Computed values

Formula  Case  Functional  Remark  C_Q(¹⁷O) [MHz]  Quadrupolar asymmetry parameter η_Q
InGaZnO4 (amorphous, low density, 5.24 g/cm³)  O atom (bonded to 2 In, 1 Ga and 1 Zn; 3.66 Å from the defect) at an O vacancy (charge +2; the missing O was bonded to 2 In and 1 Ga; nearest metals In at 2.4 Å, Ga at 2.5 Å, In at 2.6 Å, Ga at 3.2 Å and In at 3.4 Å)  r2SCAN  such values missed their lab check; a learned potential made the glass  -4.24  0.50